gaseous BiF5 (name: bismuth pentafluoride) was studied in PBE0-D3(BJ)//ωB97X-D3(BJ) (remark: not checked against measurements), where its VIE equals 14.60 eV, its adiabatic IE equals 13.46 eV, its E(neutral) − E(anion) with both at the neutral equilibrium geometry equals 3.80 eV, its electron affinity E(optimized neutral) − E(optimized anion) equals 4.76 eV and its vertical detachment energy of the anion equals 5.44 eV.